We ran EAM (force field) on the (110) facet of tetragonal Cu3Ag [P4/mmm, #123] (5.7 Å thick layer) and found that its γ_surf is 1.2 J m⁻².

We ran rev-vdW-DF2 on orthorhombic Ga2BN3 [Amm2, #38] (remark: doubtful: the cell and its end members may not have kept one structure) and found that its alloy formation enthalpy from the P-6m2 parent compounds BN and GaN is 67.27 meV per atom.

When As_S (site 2 of 2) in a sheet of Mo2S2SeTe (dopant: As, 25%) is calculated with r2SCAN meta-GGA (remark: doubtful), the work function φ is 5.2 eV.

When tetragonal CoFe3 [P4/nmm, #129] is calculated with DFT (PBEsol) (remark: without LO-TO splitting), the top zone-centre optical mode is 317 1/cm.

We ran DFT (PBEsol) on the (100) facet of monoclinic Cu2Y2O5 [C2/m, #12] (5.7 Å thick layer) and found that its electronic density of states near the Fermi level (within about 0.2 eV) is 0.314 states/eV per atom.

When the (010) facet of monoclinic cobalt pyrophosphate [P21/c, #14] (4.8 Å thick layer) is calculated with HISS (remark: not the ground state), the E_vac − E_VBM is 8.7 eV.

We ran r2SCAN meta-GGA on the (11-20) facet of hexagonal GaPtTi [P63/mmc, #194] (8.7 Å thick layer) and found that its electronic density of states near the Fermi level (within about 0.2 eV) is 0.771 states/eV per atom.

When a neutral La vacancy in La2MnAuN [P4/mmm] (30-atom cell) is calculated with r2SCAN meta-GGA, the electronic density of states near the Fermi level (within about 0.4 eV) is 0.591 states/eV per atom, the spin polarization around the Fermi energy is -2.52 %, the total spin magnetic moment of the cell is 21.85 μ_B and the maximum site-projected spin moment is 3.464 μ_B.

We ran DFT (PBEsol) on v_Ag^{×} in a sheet of AgBSe2 (relative to the pure elements, supercell of 32 atoms) and found that its ΔE_f is 0.9 eV.

When v_In^{×} (site 3 of 3) in monoclinic Ga2In3Y3N8 [Pm, #6] (32-atom simulation cell) is calculated with r2SCAN meta-GGA, the total spin magnetic moment of the cell is 3 μ_B and the maximum site-projected spin moment is 0.742 μ_B.

When Ca2PtAu [P4/mmm] is calculated with MACE-MPA-0 (machine-learned potential) (remark: without LO-TO splitting), the top zone-centre optical mode is 206 1/cm.

When MoAlSb [I4mm] is calculated with DFT (PBEsol), the bulk modulus B_0 is 157 GPa.